Calculated properties

Q: What does a mean-field microkinetic model on RPBE//rev-vdW-DF2 (worse than guessing on published processes) give for thermal ALD of Ir on Ir(111) from Ir(EtCp)(CO)2, then CH3CH2OH (doses: 10 Pa for 2 s then 100 Pa for 10 s, with 5 s purges) (remark: this model missed its lab check; the precursor already loosens a ligand as it lands; the model has no sink for the precursor's carbon, so any that stays limits growth; no growth of Ir, with solid C favoured; that may be false, as this functional puts deposition too far uphill)?
A: The net Ir growth per cycle (200 °C) is 0.00 atoms/nm².